Simulation summary

| Formula | Space group | Method | Result |
|---|---|---|---|
| RuHgTlCl$_6$ | #5 | r2SCAN+rVV10 | electron effective mass m$_n$* (density of states) 3.7 mₑ; effective density of states for electrons at T = 300 K 1.8e+20 per cm³; splitting between the lowest CB and the next like-spin CB 0.02 eV; exchange splitting between the conduction band minima of the two spin channels 1.15 eV; effective mass of a hole (m*$_h$) 2.0 mₑ; m$_h$* (DOS) 1.1 mₑ |
| SnB$_2$S$_4$ | #66 | DFT (r2SCAN) | c-axis hole effective mass 0.46 mₑ; effective hole mass parallel to a 0.51 mₑ; hole effective mass along [010] 3.2 mₑ |
| BaMg11 | I41/amd | DFT (r2SCAN) | L* value 92; colour parameter a* 0.00; CIELAB b* -1; C* (CIELAB color) 1 |
| Rh$_7$Ca$_4$Sb$_6$ | #229 | DFT (r2SCAN) | Fermi-level DOS including spin-orbit effects 0.39 per eV per atom |
| Pd$_9$MnHf$_2$ | #123 | DFT (r2SCAN) | 5d orbital population per Hf atom (occupied states) 2.7; hafnium 5d band centre (filled states only, Fermi level at zero) -3.19 eV; 3d orbital population per Mn atom (occupied states) 5.4; manganese 3d band centre (filled states only, Fermi level at zero) -2.95 eV; 4d orbital population per Pd atom (occupied states) 9.3; palladium 4d band centre (filled states only, Fermi level at zero) -2.93 eV |
| NaFe(AsO4)F | C2/c | hybrid DFT (HSE06) | calculated electronic band gap 3.83 eV |
| CuTlAsCl$_6$ | #5 | r2SCAN+rVV10 shifted to the HSE06 gap | n(0) 2.10; ε$_∞$ 4.43; refractive index at 589 nm 2.66; long-wavelength refractive-index anisotropy 0.142; birefringence Δn at 589 nm 0.862; direct absorption edge (α = 1 μm⁻¹) 2.08 eV |
| Zn$_3$NiHf$_4$ | #123 | DFT (r2SCAN) | 5d orbital population per Hf atom (occupied states) 3.5; hafnium 5d band centre (filled states only, Fermi level at zero) -2.13 eV; 3d orbital population per Ni atom (occupied states) 8.8; nickel 3d band centre (filled states only, Fermi level at zero) -2.35 eV; 3d orbital population per Zn atom (occupied states) 9.9; zinc 3d band centre (filled states only, Fermi level at zero) -7.46 eV |
| NaCa2PuBr8 | P2/m | r2SCAN+U | average Na Bader charge 0.88 e; average Ca Bader charge 1.58 e; average Pu Bader charge 1.98 e; average Br Bader charge -0.75 e |
| Ag2Bi2Al2S3Cl8 | P-62c | r2SCAN+rVV10 | 3p orbital population per S atom (occupied states) 4.7; normalized first moment of the occupied S 3p projected density of states about the VBM -3.14 eV; 3p orbital population per Cl atom (occupied states) 5.5; normalized first moment of the occupied Cl 3p projected density of states about the VBM -3.35 eV |
| TlHCl$_4$ | #15 | DFT (r2SCAN) | r2SCAN band gap before spin-orbit correction 2.68 eV |
| Y$_6$Te$_5$S | #12 | r2SCAN+rVV10 | first-neighbor distance r(Y–S) 2.66 angstrom; first-neighbor distance r(Y–Te) 3.04 angstrom |